Simulation summary

r²SCAN+D4 predicts that BaSrB2Se5 (P1) has a hole mass (harmonic mean over directions) of 0.863 m_e.
AK13 gives tetragonal SrMgO2 (P4/nmm) (on the lattice of BaMgO2) a computed band gap of 4.44 eV.
PBEsol predicts that Na2YKI5Br (P1) has a volume of 40.0 Å³/atom.
HISS gives trigonal Cd3Hg3S2Se4 (P3m1) a computed smallest direct gap of 0.799 eV.